Calculated properties

| Compound | Case | Theory | Remark | Result |
|---|---|---|---|---|
| reduced-density amorphous InGaZnO4 (ρ = 5.53 g cm⁻³) | O atom (bonded to 1 In, 1 Ga and 1 Zn; 2.55 Å from the defect) at an O vacancy holding two H (charge 0; as two H on metals; the missing O was bonded to 2 In and 2 Zn; nearest metals In at 2.0 Å, Zn at 2.2 Å, In at 2.3 Å, Zn at 2.5 Å and Zn at 3.5 Å) | HSE06 on r2SCAN geometries | such values missed their lab check; a learned potential made the glass | ¹⁷O quadrupolar coupling constant C_Q 5.35 MHz |
| amorphous In-Ga-Zn oxide (In:Ga:Zn = 3:1:2) | O atom (neighbours Zn at 1.93 Å (which has 3 O), In at 2.03 Å (5 O), In at 2.06 Å (5 O); 2.8 Å from the defect) at interstitial H (charge -1; as H on metal; nearest metals Zn at 1.6 Å, Zn at 1.7 Å, Ga at 3.1 Å, In at 3.3 Å and In at 3.3 Å) | LAK on r2SCAN geometries | such values missed their lab check; a learned potential made the glass; usually not the lowest form at this charge | ¹⁷O quadrupolar coupling constant C_Q 4.33 MHz; η (EFG) 0.62 |
| amorphous indium gallium oxide with an atomic In:Ga ratio of 3:1 | O atom (bonded to 4 In; 3.58 Å from the defect) at interstitial H (charge -1; as a hydroxyl; nearest metals In at 2.5 Å, In at 2.5 Å, In at 2.8 Å, In at 3.0 Å and In at 3.1 Å) | HSE06 on r2SCAN geometries | such values missed their lab check; a learned potential made the glass; it may ionize in a larger cell; metals trap two of the electrons, and in HSE06 such forms are almost never as stable as charge +1; includes a lasting rearrangement of the glass | ¹⁷O quadrupolar coupling constant C_Q 3.11 MHz |
| amorphous oxide with a metal composition of In:Ga:Zn = 5:1:6 | O atom (bonded to 1 In and 2 Ga at 1.85 to 2.17 Å), non-defective cell, melt-quench realization 3 | r²SCAN | such values missed their lab check; a learned potential made the glass | ¹⁷O quadrupolar coupling constant C_Q 5.67 MHz; η (EFG) 0.17 |